Compound  Symmetry  Case  Method  Remark  Result
Si(100)-(2×1):H with one H on each dimer atom  -  etch step (*Si)2(*SiH)SiF + HF(g) + HF(g) → (*Si)2SiF2 + *SiH2 + HF(g) (HF breaking the Si-Si dimer bond, with a second HF as the proton's relay), 1.18 nm² cell  rev-vdW-DF2//r2SCAN+rVV10  not checked against measurements; other bonds change too; the product probably lies well above its usual form  net reaction energy including product desorption, relative to the separated reactants 0.38 eV
gas-phase dissociation BH2(NEtMe) → BH2 + NEtMe  -  -  PBE0-D3(BJ)//ωB97X-D3(BJ)  not checked against measurements  bond dissociation energy (BDE) at 0 K 5.47 eV
perovskite-phase SrTiO3 with 2 aluminum substituted for titanium and 1 oxygen vacancy for every 8 formula units  -  lowest arrangement found, stress-free, space group Amm2  r2SCAN+rVV10  not checked against measurements; its symmetry isn't settled  oxygen character of the valence-band-edge states 0.99; normalized projection of the CBM onto Ti atoms 0.95
B4C  Cm  interstitial Ta  G₀W₀@r2SCAN + r2SCAN relaxation energies  a lower state may be missing; spin-orbit coupling matters here, and is left out; less sure for a partly filled d or f shell; a charge may not be stable; the host's gap may be too narrow; not converged with the cell's size; not checked against measurements  E(+/0) - E_VBM 2.40 eV; E(0/-) - E_VBM 2.48 eV
bimolecular gas-phase exchange TiI4 + TiCl4 → TiClI3 + TiCl3I  -  -  PBE0-D3(BJ)//ωB97X-D3(BJ)  not checked against measurements  298 K reaction enthalpy 0.9 kJ/mol
densified amorphous SiO2  -  one Xe atom  transition-state theory on PBE0-D3(BJ) on r2SCAN+rVV10 geometries  not checked against measurements; the glass is a bond-switching model; uncertain by an order of magnitude or more; a real film may be far more permeable  dilute-gas permeability at 25 °C (log10 of the value in mol/(m s Pa), median of 5 cells) -89.8; dilute-gas permeability at 200 °C (log10 of the value in mol/(m s Pa), median of 5 cells) -62.0; dilute-gas permeability at 400 °C (log10 of the value in mol/(m s Pa), median of 5 cells) -47.9; dilute-gas permeability at 900 °C (log10 of the value in mol/(m s Pa), median of 5 cells) -33.7
gaseous SnCl4(PMe3)  -  name: tetrachloro(trimethylphosphine)tin  binary-encounter-Bethe (BEB) theory on Hartree-Fock orbitals with an ωB97M-V threshold  not checked against measurements  Maxwellian electron-impact ionization rate coefficient at Te = 2 eV 4.7e-16 m³/s; Maxwellian electron-impact ionization rate coefficient at Te = 3 eV 4.5e-15 m³/s; Maxwellian electron-impact ionization rate coefficient at Te = 5 eV 3.3e-14 m³/s; Maxwellian electron-impact ionization rate coefficient at Te = 10 eV 1.8e-13 m³/s
CN on Ru(0001) in the presence of 3.9 nm⁻² of preadsorbed CN  -  1.02 nm² cell  rev-vdW-DF2  -  net Bader charge of the adsorbate -0.57 e; ΔΦ_ads 0.34 eV; ω_max of the adsorbate (harmonic) 1852 cm-1
gas-phase reaction [AlHMe2]2 → 2 AlHMe2  -  -  ωB97M-V//PBE0-D3(BJ)  not checked against measurements  ΔH_298K of dissociation 139.5 kJ/mol; G(products) − G(reactants) at 298 K and 1 bar 83 kJ/mol; G(products) − G(reactants) at 500 K and 1 bar 45 kJ/mol; G(products) − G(reactants) at 700 K and 1 bar 7 kJ/mol
AlN (wurtzite), In content 8.33% of cation sites  -  (0001) film at 0% biaxial strain, one quasi-random Al44In4N48 cell  r2SCAN+rVV10  not checked against measurements  longitudinal sound velocity v33^D 10.31 km/s
CCHCHC(ads) on Ir(111)  -  -  r2SCAN+rVV10//rev-vdW-DF2  the same calculation in rev-vdW-DF2 missed its lab check  energy of formation from CH4(g) and H2(g) 4.08 eV
RuTi  Pm-3m  antiphase boundary on (112), with a shift of 1/2[11-1]  LDA on r2SCAN geometries  the same calculation in r2SCAN missed its lab check  fault energy per unit area 1393 mJ/m²
reaction CoH(tmeda)Cl* → Co(tmeda)Cl* + H* on Al/Co-terminated CoAl(110)  -  tmeda: tetramethylethylenediamine  harmonic transition-state theory on rev-vdW-DF2  this method missed its lab check on barriers  log10 of the site-normalized backward rate constant in s⁻¹ at unit coverages, 300 °C 10.4
gaseous FeO(OH)  -  name: hydroxooxoiron  binary-encounter-Bethe (BEB) theory on Hartree-Fock orbitals with an ωB97M-V threshold  not checked against measurements; its ionization threshold is unsure; Hartree-Fock's electronic state may differ from DFT's; a ground state's spin is unsure  maximum total ionisation cross section by electron impact 6.11 Å²; energy of the electron-impact ionisation cross-section maximum 104 eV
gas-phase reaction SnMe3(OPh) → SnMe3 + OPh  -  -  ωB97M(2)//PBE0-D3(BJ)  not checked against measurements  bond dissociation enthalpy at 298 K 296.8 kJ/mol
ligand-exchange intermediate for InCl3(g) + AlH(CH3)2(g) → InHCl2(g) + Al(CH3)2Cl(g)  -  singlet, with both the old and the new bonds  ωB97X-D3(BJ)  -  In-Cl bond length (bond that breaks during the reaction) 2.51 Å; Mayer bond order (MBO) of the In–Cl bond cleaved during the reaction 0.47; Al-H bond length (bond that breaks during the reaction) 1.83 Å; Mayer bond order (MBO) of the Al–H bond cleaved during the reaction 0.40; r_In–H (bond formed during the reaction) 1.81 Å; Mayer bond index of the In-H bond that the reaction creates 0.52